Computed values

h-W2N3, substitutional fluorine impurity at the nitrogen site (3-fold site), 1 out of 24 by LDA => average DOS within approximately ±0.4 eV of the Fermi level 0.365 states/eV per atom
Sc8C4N (space group R-3m) by r²SCAN (remark: doubtful: the average over energy may be far from the value at the Fermi level itself, and can even change the other way) => average DOS within approximately ±0.4 eV of the Fermi level 0.505 states/eV per atom
In3NAsSb (space group Imm2) by AM05 => average DOS within approximately ±0.4 eV of the Fermi level 0.211 states/eV per atom
Nb3S4 (space group P63/m), Li substituting for Nb, 1 in 12 by GFN1-xTB (tight binding) => average DOS within approximately ±0.4 eV of the Fermi level 0.908 states/eV per atom
D03 Fe3Al, substitutional mercury impurity at the aluminum site, 1 out of 8 by GGA-PBEsol => average DOS within approximately ±0.4 eV of the Fermi level 1.006 states/eV per atom, near-EF spin polarization -26.36 %, total magnetic moment per cell 47.52 Bohr magnetons, largest single-site spin moment (m_max) 2.432 Bohr magnetons
LaIn2Sn (space group P4/mmm), substitutional barium impurity at the lanthanum site, 1 out of 8 by GGA-PBEsol => average DOS within approximately ±0.4 eV of the Fermi level 0.508 states/eV per atom
Sc5Co2Te (space group Fmmm), neutral tellurium on the cobalt site, calculated in a cell of 32 atoms by r²SCAN => average DOS within approximately ±0.4 eV of the Fermi level 0.830 states/eV per atom
Zr8NO3 (space group C2/m), neutral Zr vacancy (site 1 of 3), 36-atom cell by GGA-PBEsol => average DOS within approximately ±0.4 eV of the Fermi level 0.596 states/eV per atom
NbTi3O8 (space group C2/m), neutral titanium vacancy (site 2 of 2), calculated in a cell of 36 atoms by GGA-PBEsol => average DOS within approximately ±0.4 eV of the Fermi level 0.276 states/eV per atom
Hf2Ir (space group I4/mcm) by rev-vdW-DF2 => average DOS within approximately ±0.4 eV of the Fermi level 0.917 states/eV per atom
Ti2PdSi2 (space group P4/mbm), neutral titanium vacancy, calculated in a cell of 30 atoms by HSE12s => average DOS within approximately ±0.4 eV of the Fermi level 0.414 states/eV per atom
PdNi3B2 (space group Fmm2) by WC => average DOS within approximately ±0.4 eV of the Fermi level 0.608 states/eV per atom
NbW6CN6 (space group P3m1), substitutional arsenic impurity at the nitrogen site (site 4 of 6), 4.17% As doping by BEEF-vdW (remark: doubtful: the cells may differ in a second way, such as a distortion that only some of them made, so their differences needn't come from the stated change) => average DOS within approximately ±0.4 eV of the Fermi level 0.396 states/eV per atom
Nb2C (space group P-3m1), substitutional magnesium impurity at the niobium site, 1 out of 18 by GGA-PBEsol => average DOS within approximately ±0.4 eV of the Fermi level 0.516 states/eV per atom
Sc3ZnO (space group P63/m), substitutional fluorine impurity at the oxygen site, 1 out of 6 by HSE => average DOS within approximately ±0.4 eV of the Fermi level 0.723 states/eV per atom
ZrSnS3Se (space group Cm), substitutional bromine impurity at the sulfur site (site 4 of 6), 8.33% Br doping by rVV10 => average DOS within approximately ±0.4 eV of the Fermi level 0.208 states/eV per atom
Sc3IrGa3 (space group C2/m), Al substituting for Ga (next to 1 Ga and 3 Ir), 1 in 18 by HSE (remark: doubtful: the cells may differ in a second way, such as a distortion that only some of them made, so their differences needn't come from the stated change) => average DOS within approximately ±0.4 eV of the Fermi level 0.383 states/eV per atom
Hf3Co2Cu (space group P4/mmm), substitutional cadmium impurity at the copper site, 1 out of 4 by GGA-PBEsol => average DOS within approximately ±0.4 eV of the Fermi level 0.912 states/eV per atom, near-EF spin polarization -2.26 %, total magnetic moment per cell 1.952 Bohr magnetons, largest single-site spin moment (m_max) 0.471 Bohr magnetons
MgLa2FeSeS5 (space group P1) by GGA-PBEsol => average DOS within approximately ±0.4 eV of the Fermi level 0.468 states/eV per atom, near-EF spin polarization -63.64 %, largest single-site spin moment (m_max) 1.386 Bohr magnetons, energy relative to the composition-weighted average of MgLa2FeS6 and MgLa2FeSe6 in their R-3 forms 0.815 meV per atom
MoSi5C6 (space group P3m1), Sb substituting for Si (site 4 of 5), 1 in 20 by MS-PBEl => average DOS within approximately ±0.4 eV of the Fermi level 0.207 states/eV per atom
Ta10Ga6C (space group P-31m), substitutional germanium impurity at the gallium site, 1 out of 12 by GGA-PBEsol => average DOS within approximately ±0.4 eV of the Fermi level 0.429 states/eV per atom
ScNiSi (space group Imma) by r²SCAN+rVV10 => average DOS within approximately ±0.4 eV of the Fermi level 0.615 states/eV per atom
Ta3W2Fe (space group P4/mmm), neutral W vacancy, 24-atom cell by vdW-DF-cx => average DOS within approximately ±0.4 eV of the Fermi level 0.779 states/eV per atom, near-EF spin polarization 9.63 %, total magnetic moment per cell 2.362 Bohr magnetons, largest single-site spin moment (m_max) 1.015 Bohr magnetons
CsCoS2 (space group Immm) by BEEF-vdW => average DOS within approximately ±0.4 eV of the Fermi level 0.942 states/eV per atom, near-EF spin polarization -8.07 %, largest single-site spin moment (m_max) 1.767 Bohr magnetons
Ta13Nb3 (space group Amm2), neutral Ta vacancy (site 2 of 7), 32-atom cell by HSE (remark: doubtful) => average DOS within approximately ±0.4 eV of the Fermi level 0.965 states/eV per atom
Hf3Sc3Rh4In6 (space group Amm2) by OFR2 => average DOS within approximately ±0.4 eV of the Fermi level 0.552 states/eV per atom
TaNbC2 (space group P31m) by r²SCAN+SOC => average DOS within approximately ±0.4 eV of the Fermi level 0.455 states/eV per atom
LaPt2B2C (space group I4/mmm) by GGA-PBEsol => average DOS within approximately ±0.4 eV of the Fermi level 0.359 states/eV per atom
TiRh2 (space group Pnma) by HSE12s => average DOS within approximately ±0.4 eV of the Fermi level 0.422 states/eV per atom
Ti8Ge4AlSnPb2 (space group C2/m) by r²SCAN => average DOS within approximately ±0.4 eV of the Fermi level 0.596 states/eV per atom
Rh3CoRu4 (space group P2/m) by r²SCAN => average DOS within approximately ±0.4 eV of the Fermi level 1.120 states/eV per atom, near-EF spin polarization -0.89 %, largest single-site spin moment (m_max) 1.807 Bohr magnetons, energy relative to the composition-weighted average of Rh3Co5 and Rh3Ru5 in their P2/m forms 53.63 meV per atom
Ti2Cr2N3 (space group Fmmm) by r²SCAN => average DOS within approximately ±0.4 eV of the Fermi level 0.656 states/eV per atom